DFT results

| formula | symmetry | case | method | remark | result |
|---|---|---|---|---|---|
| monoclinic ordered LaYP0.5Sb0.5Bi | P2/m | biaxially strained by +2.4% in the (100) plane, cell otherwise fixed | PBEsol | without LO-TO splitting | top zone-centre optical mode 206 1/cm |
| orthorhombic TiIr | Pmma | - | LDA | - | DOS near EF (about ±0.2 eV) 0.856 states/eV per atom; average Fermi velocity 4.155 10⁵ m/s |
| Y2Rh3Ge | R-3m | - | PBEsol | - | DOS near EF (about ±0.2 eV) 0.547 states/eV per atom; polarization-averaged intraband plasma energy 4.326 eV; basal-plane Drude plasma energy ħω_p 3.428 eV; intraband plasma energy for polarisation parallel to the c axis 5.712 eV; ⟨ρλ⟩ (orientational average) 12.99 10⁻¹⁶ Ω m²; ρ0λ within the basal plane 19.43 10⁻¹⁶ Ω m² |
| AuPbCl3 | Pm | on the lattice of AgPbCl3 | r2SCAN | - | ⟨dNN⟩ 2.404 angstrom; average nearest-neighbor distance at the 5-coordinate Au site 3.105 angstrom |